DFT results

We ran PBEsol on HfInSe2 [R-3m] and found that its mean ρ$_0$ × λ over crystal directions is 18.23 10⁻¹⁶ Ω m², its ρ$_{0λ}$ within the basal plane is 13.89 10⁻¹⁶ Ω m², its (ρλ)_c is 48.67 10⁻¹⁶ Ω m² and its ν$_H$ is 0.360. We ran PBEsol on ZrAg$_2$In [P4mm, tetragonal] and found that its mean ρ$_0$ × λ over crystal directions is 11.98 10⁻¹⁶ Ω m², its ρ$_{0λ}$ within the basal plane is 12.15 10⁻¹⁶ Ω m², its (ρλ)_c is 11.65 10⁻¹⁶ Ω m², its ν$_H$ is 0.379, its polycrystalline longitudinal sound velocity is 4.004 km/s and its transverse sound velocity v$_t$ of the polycrystalline aggregate is 1.769 km/s. When Ba$_2$SrAg [P4/mmm, tetragonal] is calculated with PBEsol, the mean ρ$_0$ × λ over crystal directions is 24.01 10⁻¹⁶ Ω m², the ρ$_{0λ}$ within the basal plane is 20.20 10⁻¹⁶ Ω m², the (ρλ)_c is 38.55 10⁻¹⁶ Ω m², the ν$_H$ is 0.256, the polycrystalline longitudinal sound velocity is 2.535 km/s and the transverse sound velocity v$_t$ of the polycrystalline aggregate is 1.451 km/s. We ran PBEsol on LaPdAl [P-6m2] and found that its mean ρ$_0$ × λ over crystal directions is 11.53 10⁻¹⁶ Ω m², its ρ$_{0λ}$ within the basal plane is 11.67 10⁻¹⁶ Ω m², its (ρλ)_c is 11.25 10⁻¹⁶ Ω m² and its ν$_H$ is 0.435. When TiHfSb [I4mm, tetragonal] is calculated with PBEsol, the mean ρ$_0$ × λ over crystal directions is 13.59 10⁻¹⁶ Ω m², the ρ$_{0λ}$ within the basal plane is 18.72 10⁻¹⁶ Ω m², the (ρλ)_c is 8.779 10⁻¹⁶ Ω m², the ν$_H$ is 0.275, the polycrystalline longitudinal sound velocity is 4.622 km/s and the transverse sound velocity v$_t$ of the polycrystalline aggregate is 2.574 km/s. When HfZrO [P3m1] is calculated with PBEsol, the mean ρ$_0$ × λ over crystal directions is 17.53 10⁻¹⁶ Ω m², the ρ$_{0λ}$ within the basal plane is 25.73 10⁻¹⁶ Ω m², the (ρλ)_c is 10.71 10⁻¹⁶ Ω m², the ν$_H$ is 0.268, the polycrystalline longitudinal sound velocity is 5.537 km/s and the transverse sound velocity v$_t$ of the polycrystalline aggregate is 3.117 km/s. We ran PBEsol on TaZn$_2$Sb [I-4m2, tetragonal] and found that its mean ρ$_0$ × λ over crystal directions is 37.06 10⁻¹⁶ Ω m², its ρ$_{0λ}$ within the basal plane is 36.88 10⁻¹⁶ Ω m², its (ρλ)_c is 37.43 10⁻¹⁶ Ω m², its ν$_H$ is 0.266, its polycrystalline longitudinal sound velocity is 4.605 km/s and its transverse sound velocity v$_t$ of the polycrystalline aggregate is 2.600 km/s. When V$_2$AuCu [P4mm, tetragonal] is calculated with PBEsol, the mean ρ$_0$ × λ over crystal directions is 8.042 10⁻¹⁶ Ω m², the ρ$_{0λ}$ within the basal plane is 6.905 10⁻¹⁶ Ω m², the (ρλ)_c is 11.99 10⁻¹⁶ Ω m² and the ν$_H$ is 0.381. We ran PBEsol on TaAuPtNi [I-4m2, tetragonal] and found that its mean ρ$_0$ × λ over crystal directions is 15.25 10⁻¹⁶ Ω m², its ρ$_{0λ}$ within the basal plane is 12.40 10⁻¹⁶ Ω m², its (ρλ)_c is 28.24 10⁻¹⁶ Ω m², its ν$_H$ is 0.347, its polycrystalline longitudinal sound velocity is 4.529 km/s and its transverse sound velocity v$_t$ of the polycrystalline aggregate is 2.191 km/s. When V$_2$CO [R3m, rhombohedral] is calculated with PBEsol, the mean ρ$_0$ × λ over crystal directions is 7.579 10⁻¹⁶ Ω m², the ρ$_{0λ}$ within the basal plane is 6.657 10⁻¹⁶ Ω m², the (ρλ)_c is 10.48 10⁻¹⁶ Ω m², the ν$_H$ is 0.289, the polycrystalline longitudinal sound velocity is 8.016 km/s and the transverse sound velocity v$_t$ of the polycrystalline aggregate is 4.364 km/s. When Ni3In [I4/mmm] is calculated with PBEsol, the mean ρ$_0$ × λ over crystal directions is 9.179 10⁻¹⁶ Ω m², the ρ$_{0λ}$ within the basal plane is 10.99 10⁻¹⁶ Ω m², the (ρλ)_c is 6.905 10⁻¹⁶ Ω m², the ν$_H$ is 0.355, the polycrystalline longitudinal sound velocity is 5.140 km/s and the transverse sound velocity v$_t$ of the polycrystalline aggregate is 2.434 km/s. We ran PBEsol on Zr$_2$MoAu [P4/mmm, tetragonal] and found that its mean ρ$_0$ × λ over crystal directions is 10.29 10⁻¹⁶ Ω m², its ρ$_{0λ}$ within the basal plane is 10.79 10⁻¹⁶ Ω m², its (ρλ)_c is 9.402 10⁻¹⁶ Ω m², its ν$_H$ is 0.381, its polycrystalline longitudinal sound velocity is 4.435 km/s and its transverse sound velocity v$_t$ of the polycrystalline aggregate is 1.948 km/s. We ran PBEsol on HfZrMoCu [P4mm, tetragonal] and found that its mean ρ$_0$ × λ over crystal directions is 9.332 10⁻¹⁶ Ω m², its ρ$_{0λ}$ within the basal plane is 8.864 10⁻¹⁶ Ω m², its (ρλ)_c is 10.44 10⁻¹⁶ Ω m², its ν$_H$ is 0.345, its polycrystalline longitudinal sound velocity is 4.508 km/s and its transverse sound velocity v$_t$ of the polycrystalline aggregate is 2.195 km/s. When HfPdGa$_2$ [P4/mmm, tetragonal] is calculated with PBEsol, the mean ρ$_0$ × λ over crystal directions is 10.46 10⁻¹⁶ Ω m², the ρ$_{0λ}$ within the basal plane is 9.823 10⁻¹⁶ Ω m², the (ρλ)_c is 12.03 10⁻¹⁶ Ω m², the ν$_H$ is 0.318, the polycrystalline longitudinal sound velocity is 4.464 km/s and the transverse sound velocity v$_t$ of the polycrystalline aggregate is 2.307 km/s. When ScCu$_5$ [F-43m, cubic] is calculated with PBEsol, the mean ρ$_0$ × λ over crystal directions is 14.13 10⁻¹⁶ Ω m², the ν$_H$ is 0.345, the polycrystalline longitudinal sound velocity is 5.135 km/s, the transverse sound velocity v$_t$ of the polycrystalline aggregate is 2.497 km/s and the Θ$_D$ (elastic) is 355.4 K. We ran PBEsol on NiCu$_2$In [P4/mmm, tetragonal] (on the lattice of NiCu2Al) and found that its mean ρ$_0$ × λ over crystal directions is 7.112 10⁻¹⁶ Ω m², its ρ$_{0λ}$ within the basal plane is 6.910 10⁻¹⁶ Ω m² and its (ρλ)_c is 7.552 10⁻¹⁶ Ω m². When Mo2SnC [P-6m2] is calculated with PBEsol, the mean ρ$_0$ × λ over crystal directions is 7.845 10⁻¹⁶ Ω m², the ρ$_{0λ}$ within the basal plane is 6.672 10⁻¹⁶ Ω m², the (ρλ)_c is 12.10 10⁻¹⁶ Ω m², the ν$_H$ is 0.291, the polycrystalline longitudinal sound velocity is 6.049 km/s and the transverse sound velocity v$_t$ of the polycrystalline aggregate is 3.282 km/s. When W2IrCu [I4/mmm] is calculated with PBEsol, the mean ρ$_0$ × λ over crystal directions is 7.556 10⁻¹⁶ Ω m², the ρ$_{0λ}$ within the basal plane is 6.216 10⁻¹⁶ Ω m², the (ρλ)_c is 13.28 10⁻¹⁶ Ω m² and the ν$_H$ is 0.368. When MoPt$_2$ [Fd-3m, cubic] is calculated with r2SCAN, the mean ρ$_0$ × λ over crystal directions is 57.46 10⁻¹⁶ Ω m². When ScZn2In [P4/mmm] is calculated with PBEsol, the mean ρ$_0$ × λ over crystal directions is 9.145 10⁻¹⁶ Ω m², the ρ$_{0λ}$ within the basal plane is 9.853 10⁻¹⁶ Ω m², the (ρλ)_c is 7.997 10⁻¹⁶ Ω m², the ν$_H$ is 0.263, the polycrystalline longitudinal sound velocity is 4.592 km/s and the transverse sound velocity v$_t$ of the polycrystalline aggregate is 2.605 km/s. When YRhAu$_2$ [I4/mmm, tetragonal] is calculated with PBEsol, the mean ρ$_0$ × λ over crystal directions is 26.42 10⁻¹⁶ Ω m², the ρ$_{0λ}$ within the basal plane is 31.18 10⁻¹⁶ Ω m², the (ρλ)_c is 20.24 10⁻¹⁶ Ω m², the ν$_H$ is 0.330, the polycrystalline longitudinal sound velocity is 4.072 km/s and the transverse sound velocity v$_t$ of the polycrystalline aggregate is 2.050 km/s. When RuPdGe2 [P4/mmm] is calculated with PBEsol, the mean ρ$_0$ × λ over crystal directions is 10.59 10⁻¹⁶ Ω m², the ρ$_{0λ}$ within the basal plane is 10.81 10⁻¹⁶ Ω m², the (ρλ)_c is 10.18 10⁻¹⁶ Ω m², the ν$_H$ is 0.393, the polycrystalline longitudinal sound velocity is 4.845 km/s and the transverse sound velocity v$_t$ of the polycrystalline aggregate is 2.036 km/s. When IrNi [P4/mmm, tetragonal] (on the lattice of IrRh) is calculated with optB86b-vdW, the mean ρ$_0$ × λ over crystal directions is 5.250 10⁻¹⁶ Ω m², the ρ$_{0λ}$ within the basal plane is 5.003 10⁻¹⁶ Ω m² and the (ρλ)_c is 5.823 10⁻¹⁶ Ω m². We ran PBEsol on ZrNi$_2$Cu [P4/mmm, tetragonal] and found that its mean ρ$_0$ × λ over crystal directions is 14.95 10⁻¹⁶ Ω m², its ρ$_{0λ}$ within the basal plane is 12.04 10⁻¹⁶ Ω m², its (ρλ)_c is 28.90 10⁻¹⁶ Ω m², its ν$_H$ is 0.330, its polycrystalline longitudinal sound velocity is 5.497 km/s and its transverse sound velocity v$_t$ of the polycrystalline aggregate is 2.769 km/s. We ran PBEsol on ScNbC$_2$ [R-3m, rhombohedral] and found that its mean ρ$_0$ × λ over crystal directions is 26.75 10⁻¹⁶ Ω m², its ρ$_{0λ}$ within the basal plane is 26.22 10⁻¹⁶ Ω m², its (ρλ)_c is 27.88 10⁻¹⁶ Ω m², its ν$_H$ is 0.209, its polycrystalline longitudinal sound velocity is 8.956 km/s and its transverse sound velocity v$_t$ of the polycrystalline aggregate is 5.431 km/s. We ran PBEsol on Mo$_2$AuC [R-3m, rhombohedral] and found that its mean ρ$_0$ × λ over crystal directions is 9.489 10⁻¹⁶ Ω m², its ρ$_{0λ}$ within the basal plane is 10.40 10⁻¹⁶ Ω m², its (ρλ)_c is 8.078 10⁻¹⁶ Ω m², its ν$_H$ is 0.318, its polycrystalline longitudinal sound velocity is 5.488 km/s and its transverse sound velocity v$_t$ of the polycrystalline aggregate is 2.835 km/s. We ran PBEsol on ScAuAg [I4mm, tetragonal] and found that its mean ρ$_0$ × λ over crystal directions is 16.12 10⁻¹⁶ Ω m², its ρ$_{0λ}$ within the basal plane is 15.62 10⁻¹⁶ Ω m², its (ρλ)_c is 17.22 10⁻¹⁶ Ω m² and its ν$_H$ is 0.324. When TiPdTe$_4$ [P-3m1, trigonal] is calculated with r2SCAN, the mean ρ$_0$ × λ over crystal directions is 37.72 10⁻¹⁶ Ω m², the ρ$_{0λ}$ within the basal plane is 32.84 10⁻¹⁶ Ω m² and the (ρλ)_c is 53.66 10⁻¹⁶ Ω m². We ran PBEsol on HfTiNbSn [P4mm, tetragonal] and found that its mean ρ$_0$ × λ over crystal directions is 13.41 10⁻¹⁶ Ω m², its ρ$_{0λ}$ within the basal plane is 12.89 10⁻¹⁶ Ω m², its (ρλ)_c is 14.58 10⁻¹⁶ Ω m², its ν$_H$ is 0.317, its polycrystalline longitudinal sound velocity is 4.565 km/s and its transverse sound velocity v$_t$ of the polycrystalline aggregate is 2.364 km/s. We ran PBEsol on ordered SrMg$_{0.5}$Zn$_{0.5}$ [P4mm, tetragonal] and found that its mean ρ$_0$ × λ over crystal directions is 20.28 10⁻¹⁶ Ω m², its ρ$_{0λ}$ within the basal plane is 21.02 10⁻¹⁶ Ω m², its (ρλ)_c is 18.94 10⁻¹⁶ Ω m², its ν$_H$ is 0.288, its polycrystalline longitudinal sound velocity is 3.266 km/s and its transverse sound velocity v$_t$ of the polycrystalline aggregate is 1.783 km/s. We ran PBEsol on Mg$_2$AuNi [P4/mmm, tetragonal] and found that its mean ρ$_0$ × λ over crystal directions is 8.282 10⁻¹⁶ Ω m², its ρ$_{0λ}$ within the basal plane is 8.093 10⁻¹⁶ Ω m², its (ρλ)_c is 8.687 10⁻¹⁶ Ω m², its ν$_H$ is 0.362, its polycrystalline longitudinal sound velocity is 4.038 km/s and its transverse sound velocity v$_t$ of the polycrystalline aggregate is 1.878 km/s. We ran PBEsol on PtIrAl$_2$ [I-4m2, tetragonal] and found that its mean ρ$_0$ × λ over crystal directions is 11.10 10⁻¹⁶ Ω m², its ρ$_{0λ}$ within the basal plane is 10.73 10⁻¹⁶ Ω m², its (ρλ)_c is 11.91 10⁻¹⁶ Ω m² and its ν$_H$ is 0.418.